First-principles data

## KAg7Ga8Te8S8 (space group P1)
HSEsol results
mean atomic volume: 25.5 Å³ per atom

## Sn7SbO16 (space group Immm)
r2SCANh results
net spin moment: 0.00 μB/atom

## KZn4Sb3O12 (space group R3)
DFT-r2SCAN results
E_f: -1.68 eV atom⁻¹

## calcite LuBO3 (space group R-3c), (10-17) surface
DFT-r2SCAN results
surface energy: 1.20 J/m^2

## Sr2Zn3O5 (space group Immm)
HSE06 with spin-orbit coupling where it matters, at 300 K results
density of states effective mass for electrons m_de with the HSE06 hybrid functional: 0.34 m_e

## SrMg4Ag (space group Cmcm), (011) slab
DFT-r2SCAN results
surface energy: 0.69 J/m^2

## K4HfTe4 (space group P42/nmc)
r2SCAN+rVV10 results
E_f: -1.20 eV atom⁻¹

## Cs7YbHg4Ge4Te16 (space group P1)
HSEsol results
mean atomic volume: 36.4 Å³ per atom

## Pd5GeSb (space group P63)
r2SCAN+rVV10 results
net spin moment: 0.00 μB/atom

## KCdAsO4 (space group R-3), (0001) slab
DFT-r2SCAN results
ionization energy: 5.65 eV

## CdBe4Te5 (space group I-4m2), (100) slab
DFT-r2SCAN results
surface energy: 0.37 J/m^2

## Mn7GeN2 (space group P4/mmm)
r2SCAN+rVV10 results
E_f: -0.38 eV atom⁻¹

## PdTeSe (space group P3m1)
r2SCAN+rVV10 results
net spin moment: 0.00 μB/atom

## Tl3SbS3 (space group R3m)
DFT-r2SCAN results
net spin moment: 0.00 μB/atom

## Bi5Ir2O12 (space group C2/m), compare: mixture
BEEF-vdW results
formation energy calculated with the BEEF-vdW functional: -1.059 eV atom⁻¹
σ(ΔE_f) over the BEEF-vdW ensemble: 0.220 eV atom⁻¹
spread of ΔE = E − E(competing-phase mixture): 11 meV per atom
proportion of ensemble members predicting it to be more stable than the competing-phase mixture: 3 %

## LiNbO3-type ZnSnO3 (space group R3c)
DFT-r2SCAN results
net spin moment: 0.00 μB/atom